Calculated properties

a-InGaZnO4 at a low density of 4.75 g/cm³, In atom (neighbours O at 2.01, 2.06, 2.07 and 2.10 Å; nearest metal Zn at 3.25 Å; 4.76 Å from the defect) at an O vacancy (charge +1; the missing O was bonded to 2 In and 1 Ga; nearest metals Ga at 1.7 Å, In at 2.3 Å, In at 2.3 Å, Ga at 3.3 Å and Zn at 3.3 Å)
functional: LAK on r²SCAN geometries
remark: not checked against measurements; a learned potential made the glass; the isotropic part lacks core polarization; this form is never the stable one in HSE06
isotropic ¹¹⁵In hyperfine coupling: 172 MHz
principal ¹¹⁵In hyperfine value (smallest in size): 167 MHz
principal ¹¹⁵In hyperfine value (middle in size): 168 MHz
principal ¹¹⁵In hyperfine value (largest in size): 182 MHz